With SevenNet-l3i5 (machine-learned potential), we obtain for the Cr-Ni-Bi compound Cr3NiBi4 in P-3m1 a formation energy of 0.27 eV per atom. With DFT (PBEsol), we obtain for the yttrium bismuth indium oxide YBiIn2O6 in P-3m1 a formation energy of -2.04 eV per atom. With DFT (PBE), we obtain for Hf4N3 in I4/mmm (remark: doubtful: it includes the strain energy of another functional's geometry) a formation energy of -1.62 eV per atom. With DFT (PBEsol), we obtain for Hg6SeTe5 in Cmmm a formation energy of -0.07 eV per atom. Calculations on the titanium tin oxide Ti3SnO8 in R-3 with PW91 (remark: doubtful: it includes the strain energy of another functional's geometry) yield a formation energy of -2.59 eV per atom. When AlSb (cubic, F-43m) is measured, the formation enthalpy is -50.2 kJ/mol (298 K). Calculations on AlSb (aluminium antimonide) in Cm (starting from the P1 structure) with PET-MAD-S 1.6 (machine-learned potential) yield a formation energy of 0.12 eV per atom. With DFT (PBE), we obtain for ZrSi3O8 in C2/m a formation energy of -2.68 eV per atom. Calculations on the rubidium tin oxide Rb2Sn2O5 in P4/mmm with SevenNet-0 (machine-learned potential) yield a formation energy of -1.50 eV per atom. Calculations on MgSiN2 (magnesium silicon nitride) in R3m with PET-OMat-S (machine-learned potential) yield a formation energy of -0.88 eV per atom. Calculations on the yttrium gallium nitride YGa3N4 in Pm-3m with DFT-LDA (remark: doubtful) yield a formation energy of -0.50 eV per atom. Calculations on WNbCN in R3m with DFT (PBE) yield a formation energy of -0.35 eV per atom. Calculations on the gallium yttrium antimonide GaYSb2 in P3m1 with DFT (PBE) yield a formation energy of -0.28 eV per atom.